Simulation summary

- cubic yttrium oxide, F at the O position (FO), charge 0, spin 1/2, about C1 symmetry, nucleus: O with 4 Y at 2.22 to 2.29 Å, 2.22 Å from the atom with the most spin: r2SCAN on HSE06 geometries (remark: this charge is never the stable one) ¹⁷O quadrupole coupling constant -1.05 MHz, site spin magnetisation (Voronoi-cell integration) 0.056 electrons
- amorphous indium zinc oxide with an atomic In:Zn ratio of 1:3, Zn atom (neighbours O at 1.93, 1.95 and 2.07 Å; H at 1.77 Å; nearest metal Zn at 2.96 Å; 1.77 Å from the defect) at an O vacancy holding one H (charge +1; as H on metal; the missing O was bonded to 3 In and 1 Zn; nearest metals Zn at 2.0 Å, In at 2.1 Å, In at 2.2 Å, In at 2.7 Å and Zn at 2.8 Å): r2SCAN (remark: such values missed their lab check; a learned potential made the glass) electric quadrupole interaction constant C_Q(⁶⁷Zn) 24.4 MHz, electric-field-gradient (EFG) asymmetry η 0.66
- amorphous Al2O3 with 7.2 OH groups/nm², surface Al atom (bonded to 4 O, and to O of the adsorbate; 1.2 Å below the adsorbate-free surface's top heavy atom) beside adsorbed atomic O, adsorbed at a surface density of 0.90 × 10¹⁴ per cm²: r2SCAN ΔSCF on r2SCAN+rVV10 geometries (remark: one small patch, and a learned potential made the glass; the surface is metastable, as it has a lower form; its calibration, in a metal, may not carry over; at best metastable, as a reacted form is lower; a bond of the surface opens) Al 2p3/2 core ionization energy (relative to the vacuum level of the surface with no adsorbate, calibrated using one experimental peak) 79.09 eV
- amorphous HfO2 with 6.7 OH/nm², reaction O-H* + Hf(NMe2)4 → O-Hf(NMe2)3* + HNMe2 (Hf(NMe2)4 = tetrakis(dimethylamido)hafnium) at a full inhibitor layer of chlorotrimethylsilane (bound by SiMe3Cl + H* → SiC3H9* + HCl; 2.5 per nm²), less one molecule per cell,, A = 1.19 nm², P = 10 Pa: transition-state theory on HSE06-D3(BJ)//r2SCAN+rVV10 (remark: not checked against measurements; from a constrained structure, not a true saddle; one patch of a glass that a learned potential made; with estimated vibrations) log10 of the net rate per site in s⁻¹ at 150 °C, ignoring competing reactions 4.1, log10 of the net rate per site in s⁻¹ at 250 °C, ignoring competing reactions 4.1, log10 of the net rate per site in s⁻¹ at 350 °C, ignoring competing reactions 3.7
- silanol-terminated alpha-cristobalite SiO2 (101) surface, 4.9 OH nm⁻², all single silanols, etch step (*CH2)2(*O)SiF + H(g) → (*CH2)(*O)SiF• + *CH3 (H• breaking the Si-C back bond, from the C side; CH2 in place of two of the site's O neighbours), 1.63 nm² slab cell: r2SCAN+rVV10 (remark: this method missed its lab check on barriers; semilocal DFT tends to lower or remove radicals' barriers; the product probably lies well above its usual form) barrier height for the reverse reaction 1.36 eV
- amorphous Si3N4 with 4.3 NH2 and 4.3 NH per nm², bis(cyclopentadienyl)ruthenium adsorbed on a full inhibitor layer of acetylacetone (enol) (bound by Hacac + NH2* → C5H7O2* + NH3; 3.4 per nm²), less one molecule per cell,, 1.16 nm² cell: r2SCAN+rVV10 (remark: one patch of a glass that a learned potential made; the slab has a lower form) closest H···H contact between the adsorbed molecule and the inhibitor layer 2.11 Å, z(Ru, precursor) − z(top heavy atom, undisturbed layer) 1.6 Å, Bader net charge of the adsorbate 0.01 e
- InGaZnO4 (amorphous, low density, 5.24 g/cm³), Ga atom (neighbours O at 1.80, 1.85, 1.88 and 1.97 Å; nearest metal Zn at 2.94 Å; 4.08 Å from the defect) at an O vacancy (charge +1; the missing O was bonded to 2 In, 1 Ga and 1 Zn; nearest metals Ga at 1.8 Å, Zn at 2.3 Å, In at 2.4 Å, In at 3.1 Å and Ga at 3.7 Å): LAK on r2SCAN geometries (remark: not checked against measurements; a learned potential made the glass; the isotropic part lacks core polarization; this form is never the stable one in HSE06) isotropic ⁶⁹Ga hyperfine interaction A_iso 77.5 MHz, smallest-magnitude principal value of the ⁶⁹Ga hyperfine tensor 72.1 MHz, ⁶⁹Ga hyperfine tensor eigenvalue of second-largest magnitude 73.0 MHz, ⁶⁹Ga hyperfine principal value (largest in magnitude) 87.2 MHz
- 4H-silicon carbide, Al at the Si position neighboring a C monovacancy (AlSi–VC), 4H polytype, charge +1, on the C site with 4 Si at 1.89 Å and the Si site with 4 C at 1.88 to 1.89 Å, atom: C with 3 Si at 1.84 to 1.88 Å and 1 Al at 1.93 Å, 1.9 Å from the defect: r2SCAN (remark: the vacancy's electrons may be shared out unevenly) QTAIM atomic charge of C in the ground state -2.78 e, change in C Bader charge relative to the perfect crystal -0.05 e
- gas-phase silylation Rh(C2H4)2(acac) + SiH4 → Rh(C2H4)2(SiH3) + Hacac, Hacac: acetylacetone (enol), acac: acetylacetonate: ωB97M-V//ωB97X-D3(BJ) (remark: not checked against measurements) Δ_rH(298 K) 73.2 kJ/mol, Gibbs free energy of reaction at 100 °C and 1 bar 50.6 kJ/mol, Gibbs free energy of reaction at 200 °C and 1 bar 44.0 kJ/mol, Gibbs free energy of reaction at 300 °C and 1 bar 37.4 kJ/mol, Gibbs free energy of reaction at 400 °C and 1 bar 30.7 kJ/mol
- amorphous 2:3:1 indium-gallium-zinc oxide, O atom (bonded to 1 In, 1 Ga and 1 Zn at 1.80 to 2.32 Å), defect-free, melt-quenched sample 1: HSE06 on r2SCAN geometries (remark: such values missed their lab check; a learned potential made the glass) ¹⁷O quadrupole coupling C_Q (eQV_zz/h) -4.92 MHz
- thermal ALD of Ru on Ru(0001) from Ru(dmbd)(CO)3, then N2O, doses: 10 Pa for 2 s then 100 Pa for 10 s, with 5 s purges, dmbd: 2,3-dimethylbutadiene: a mean-field microkinetic model on optB88-vdW//rev-vdW-DF2 (worse than guessing on published processes) (remark: this model missed its lab check; the model has no sink for the precursor's carbon, so any that stays limits growth) lower limit of the ALD temperature window (scanned from 50 to 400 °C) 325 °C
- subsurface interstitial H under the Al-terminated γ-TiAl(110) surface, indices of the four-atom cell, 1.5 H atoms/nm², most stable site 2.15 to 4.3 Å deep: BEEF-vdW on rescaled rev-vdW-DF2 geometries (remark: the same calculation in rev-vdW-DF2 missed its lab check on pure metals) dissociative absorption energy of gaseous H2 per H atom (negative for exothermic uptake) 0.43 eV, relative energy vs. surface H 0.82 eV